Calculated properties

ordered AgIn0.5Ga0.5SeTe (C2) (+3% biaxial strain parallel to (001)) was studied in PET-OMAD-S+D3(BJ) (machine-learned potential), where its lowest optical phonon at the zone centre (negative if imaginary) equals 21.13 cm⁻¹.

Cu2CdGeSe2S2 (P1) was studied in MACE-MPA-0 (machine-learned potential), where its volume equals 22.2 Å³ per atom.